DFT results

Q: What does rev-vdW-DF2//r2SCAN+rVV10 give for the reaction Hf* + 4 F* + 3 HCl(g) → Hf vacancy + HfFCl3(g) + 3 HF(g) at a top Hf atom (originally bonded to already come out onto the surface, 6.3 Å from its site, and has 6 F) on fluorinated (-111) surface of monoclinic HfO2 with 18.3 F atoms per nm² (rebuilt surface structure, A_cell = 1.31 nm²) (remark: r2SCAN+rVV10 missed its lab check on which materials etch; the surface has many rebuilt forms, and lower ones may exist; the surface is metastable, as it has a lower form)?
A: The overall reaction energy per atom removed is 2.88 eV.